With r2SCAN+rVV10 shifted to the HSE06 gap, we obtain for orthorhombic AlFr2NaP2 in Ibam a calculated onset above band gap of 0.30 eV, an onset of direct absorption at 10 per μm of 2.60 eV, a direct absorption at 589 nm of 0.00 per μm and an efficiency of an ideal solar cell 0.5 μm thick by direct absorption of 15.3 %. With r2SCAN+rVV10 shifted to the HSE06 gap, we obtain for orthorhombic Bi2Na8Te in Immm a calculated onset above band gap of 0.31 eV, an onset of direct absorption at 10 per μm of 2.02 eV, a direct absorption at 589 nm of 12 per μm and an efficiency of an ideal solar cell 0.5 μm thick by direct absorption of 9.5 %. Calculations on tetragonal As2BaPdTi in I-4m2 with r2SCAN shifted to the HSE06 gap yield a calculated onset above band gap of 0.12 eV, an onset of direct absorption at 10 per μm of 0.92 eV, a direct absorption at 589 nm of 36 per μm and an efficiency of an ideal solar cell 0.5 μm thick by direct absorption of 8.5 %. Calculations on CaZn2N2 in P-3m1 with r2SCAN shifted to the HSE06 gap yield a calculated onset above band gap of 0.03 eV, an onset of direct absorption at 10 per μm of 3.17 eV, a direct absorption at 589 nm of 3.0 per μm and an efficiency of an ideal solar cell 0.5 μm thick by direct absorption of 23.5 %. With r2SCAN+U shifted to the HSE06 gap, we obtain for monoclinic CaCr2HK3O8 in C2/m a calculated onset above band gap of 0.04 eV, an onset of direct absorption at 10 per μm of 4.33 eV, a direct absorption at 589 nm of 0.00 per μm and an efficiency of an ideal solar cell 0.5 μm thick by direct absorption of 6.0 %. Calculations on Sr2CoRuO6 in C2/m with r2SCAN+U shifted to the HSE06 gap yield a calculated onset above band gap of 0.27 eV, an onset of direct absorption at 10 per μm of 2.48 eV, a direct absorption at 589 nm of 0.00 per μm and an efficiency of an ideal solar cell 0.5 μm thick by direct absorption of 12.8 %. With r2SCAN+rVV10 shifted to the HSE06 gap, we obtain for tetragonal ClI5NbRb2 in I4mm a calculated onset above band gap of 0.50 eV, an onset of direct absorption at 10 per μm of 2.49 eV, a direct absorption at 589 nm of 2.6 per μm and an efficiency of an ideal solar cell 0.5 μm thick by direct absorption of 17.7 %. Calculations on monoclinic Ga4HgMnSe8 in C2 with r2SCAN+rVV10 shifted to the HSE06 gap yield a calculated onset above band gap of 0.05 eV, an onset of direct absorption at 10 per μm of 3.08 eV, a direct absorption at 589 nm of 0.00 per μm and an efficiency of an ideal solar cell 0.5 μm thick by direct absorption of 17.6 %.